Calculated properties

compound, space group, case, functional, remark, result
"initially bare Cu(111), after adding 9.1 Cl per nm²", -, "one impact of a neutral 50 eV Ar atom, incident along the normal, aimed at a point 0.1 Å from the middle of the widest gap between the top atoms, on a line that passes 0.09 Å from Cu 0.5 Å below the top and 1.39 Å from Cu 2.5 Å below the top, slab at 0 K", r2SCAN molecular dynamics, "not checked against measurements; the pseudopotentials make the closest collision's repulsion too high; collision chains can meet their periodic images in this cell; one trajectory, not a mean", "number of the slab's bonds left broken (between the atoms that remain, after relaxing) 10; number of new bonds in the slab (between the atoms that remain, after relaxing) 8"
the gas-phase addition MoO2(acac)2 + H2O → MoO(acac)2(OH)2, -, acac: acetylacetonate, ωB97X-D3(BJ), -, first reactant's Hirshfeld charge on molybdenum 0.93 e; r(H-O) for the reacting bond of reactant 2 0.96 angstrom; BO_Mayer(H–O) of the reacting bond in reactant 2 1.00
a-InGaO (In:Ga = 1:5), -, "Ga atom (neighbours O at 1.85, 1.85, 1.89 and 2.19 Å; H at 1.69 Å; nearest metal Ga at 2.96 Å; 1.69 Å from the defect) at an O vacancy holding one H (charge 0; as H on metal; the missing O was bonded to 3 Ga; nearest metals Ga at 1.9 Å, Ga at 1.9 Å, Ga at 2.0 Å, Ga at 3.1 Å and Ga at 3.6 Å)", LAK on r2SCAN geometries, a learned potential made the glass; this form is never the stable one in HSE06, s-orbital spin population in the atom's PAW sphere 0.008 electrons; p-orbital spin population in the atom's PAW sphere 0.010 electrons; local d spin magnetization in the PAW sphere 0.003 electrons
reaction Mo(N(CH3)2)3(NH2)* → Mo(N(CH3)2)3(NH)* + H* on Mo/N-terminated β-Mo2N(001), -, -, optB88-vdW//rev-vdW-DF2, this method puts whole depositions too far uphill, ΔE of reaction with adsorbates at infinite separation -0.39 eV
cassiterite (O2Sn), -, Be_Sn defect, r2SCAN, -, number of unpaired electrons (q = +2) 0.0; number of unpaired electrons (q = +1) 1; number of unpaired electrons (q = 0) 0.0; number of unpaired electrons (q = -1) 1; number of unpaired electrons (q = -2) 0.0
solid Hf(mmp)2(OtBu)2, -, "molecular crystal, space group P212121, 4 formula units per primitive cell, an ordered model of a disordered crystal", rev-vdW-DF2, this method missed its lab check on differences between like compounds; this functional's sublimation energies depend on the pseudopotentials, "vibrationless sublimation energy Δ_subE at 0 K 130.7 kJ/mol; sublimation enthalpy at 298 K, estimated as the static lattice energy magnitude minus 2RT 125.7 kJ/mol; E_coh (relative to isolated molecules at the in-crystal geometry) 141.0 kJ/mol; conformational energy change from the in-crystal to the relaxed gas-phase geometry -10.3 kJ/mol"
(110) twin boundary in B20 CoSi, -, -, LDA + Landauer transport, "the same calculation in r2SCAN missed its lab check on pure metals' clean boundaries; a lower structure may exist; sensitive to the cell, as the crystal has few channels; may not be converged; its magnetic state is unsure", AR_↑ 34.3 fΩ m²; spin-down channel area-specific resistance 46.6 fΩ m²
dissociation of CFBr into CBr and F in the gas phase, -, -, CCSD(T)//ωB97X-D3(BJ), not checked against measurements, BDE(0 K) 4.94 eV
the aqueous cleavage of the Si-Si bond of SiH-Si under the dimer of a nine-atom cage cut from Si(100) and capped with H (a cluster model of silicon) by F⁻, -, "3 further explicit waters, etchant at 1 mol/L, direct path with no adduct", LC-ωPBE-D3(BJ)/SMD//B3LYP-D4, this method missed its lab check, largest free energy barrier at 25 °C measured from the reactants or any preceding minimum 138.9 kJ/mol; log10 of the Eyring rate constant per bond (s⁻¹) at 25 °C and 1 M etchant -11.5
tBuOH adsorbed on bare W(110), -, "not dissociated, surface concentration 0.88E14 cm-2", rev-vdW-DF2, -, length of the shortest adsorbate-to-surface O-W bond 2.23 angstrom
the aqueous oxidation of the Ge-Ge bond of GeH(GeH3)F-GeH3 (a cluster model of germanium) by H2O2, -, "3 further explicit waters, etchant at 1 mol/L, multistep oxidation", B3LYP-D4/C-PCM, this method missed its lab check; ωB97M-V's barriers for Ge and SiGe are far above those from measured etch rates, Gibbs free energy at 25 °C of the upper point relative to the lower point (points taken from the ωB97M-V barrier) 117.8 kJ/mol
one K atom on free-standing graphene with a divacancy, -, -, RPBE on r2SCAN+rVV10 geometries, not checked against measurements, out-of-plane migration barrier through the layer from the landing site 7.44 eV
TiSi2, Fddd, "C54 structure, axes b < a < c, in shear on (001) along [010], other stresses relaxed", r2SCAN, not checked against measurements; in r2SCAN an instability sets in before the peak, engineering shear strain at peak shear stress 24.5 %
bare Mo(110), -, "surface Mo atom (bonded to 10 Mo, and to Cl and Mo of the adsorbate; 0.1 Å above the adsorbate-free surface's top heavy atom) beside the adsorbed product of the step MoO2Cl* → MoO2* + Cl* (earlier: MoO2Cl2 dissociates at its bond to Cl), coverage 0.89 per nm²", r2SCAN on r2SCAN+rVV10 geometries, the product may have lower forms, "Bader charge on Mo in the ground state 0.24 e; Bader charge on core-ionised Mo, counting the hole's positive charge -0.20 e"
β-Si3N4(0001) with 6.0 OH/nm² and 6.0 NH/nm², -, "MoOF4 adsorbed, in-plane cell area 1.50 nm²", HSE06-D3(BJ)//r2SCAN+rVV10, not checked against measurements; includes a surface proton's move; the slab has a lower form, non-dissociative adsorption energy (negative if bound) -1.15 eV
ClNa, Fm-3m, -, r2SCAN, -, Bader charge of Na (on the site beside 6 Cl) 0.88 e; Bader charge of Cl (on the site beside 6 Na) -0.88 e
zincblende Ge0.5Si0.5, -, "Er_Si defect, using elemental reference phases for the atomic chemical potentials", HSE06, the guest's 4f shell is frozen; not checked against measurements, formation energy (EF = Eg/2) 1.85 eV; preferred defect charge q with the electron chemical potential at mid-gap -1 e; charge-state -1 formation energy (EF at the VB maximum) 2.39 eV
D022 Pd3Ta, I4/mmm, "J ⟂ [100] within the (001) surface plane, single crystal, Fuchs-Sondheimer-type diffuse surfaces with p = 0", r2SCAN + a Boltzmann size-effect model, not checked against measurements; its bulk resistivity comes from a calculation that missed its lab check, electrical resistivity as a 5 nm thin film at 295 K 20.2 μΩ-cm; electrical resistivity as a 10 nm thin film at 295 K 15.1 μΩ-cm; electrical resistivity as a 20 nm thin film at 295 K 12.1 μΩ-cm
amorphous InGaZnO4 surface with an OH density of 6.9 nm⁻², -, "reaction O-AlMe2* + H2O → O-AlMe(OH)* + CH4 (co-reactant's ligand exchange; following O-H* + AlMe3 → O-AlMe2* + CH4; the grafted Al is bonded to one O and one OH of the surface), in-plane supercell area 1.16 nm²", r2SCAN+rVV10, one patch of a glass that a learned potential made; other bonds change too, "ΔZPE‡ (transition state minus adsorbed state) -0.09 eV; zero-point correction to ETS, with the separated reactants as the zero of energy 0.03 eV; change in the reaction energy on including ZPE, for separated reactants going to separated products 0.08 eV"
"hydroxylated monoclinic HfO2(-111) surface with terminal and bridging OH densities of 2.3 and 2.3 nm⁻², respectively", -, "reaction O-Hf(NEtMe)3* + O3 → O-Hf(NEtMe)2(NMeCHMe-OOOH)* (oxidant's insertion; following O-H* + Hf(NEtMe)4 → O-Hf(NEtMe)3* + HNEtMe; the grafted Hf is bonded to two O of the surface), in-plane supercell area 1.31 nm²", r2SCAN+rVV10, -, "zero-point correction to the activation barrier (from an intermediate) -0.01 eV; zero-point correction to ETS, with the separated reactants as the zero of energy -0.02 eV; zero-point correction to ΔE_rxn, from the separated reactants to the product 0.12 eV"
the reaction HN(CH3)2* → N(CH3)2* + H* on Si-terminated hexagonal MoSi2(10-11), -, -, r2SCAN+rVV10//rev-vdW-DF2, not checked against measurements, ΔE of reaction with adsorbates at infinite separation -0.35 eV
Si(100)-(2×1):Cl with one Cl on each dimer atom, -, "etch step (*Si)GeCl3 + Cl(g) → *Si• + GeCl4(g) (Cl• breaking the last Ge-Si back bond, from the Ge side; once the site has reacted with 2 Cl2; Ge in place of the reacting Si atom), 1.18 nm² slab cell", HSE06-D3(BJ)//r2SCAN+rVV10, not checked against measurements; includes the strain of a crowded layer; its electronic state is in doubt; without the halogen atom's spin-orbit coupling, "reaction energy to the adsorbed products, referenced to the separated reactants, excluding desorption -3.95 eV"
gaseous Ta(SH)2, -, name: bis(sulfanyl)tantalum, ωB97M-V without VV10//ωB97X-D3(BJ), a ground state's spin is unsure, net dipole moment 1.44 D
sinoite (N2OSi2), -, Fe_i defect, DD-RSH-CAM, a lower state may be missing; less sure for a partly filled d or f shell; the host's gap may be too wide; this method missed its lab check, (2+/1+) thermodynamic transition level above the valence band edge 4.30 eV; (2+/1+) thermodynamic transition level below the conduction band edge 3.81 eV; (1+/1-) thermodynamic transition level above the valence band edge 6.11 eV; (1+/1-) thermodynamic transition level below the conduction band edge 2.00 eV; (1-/2-) thermodynamic transition level above the valence band edge 7.30 eV; (1-/2-) thermodynamic transition level below the conduction band edge 0.81 eV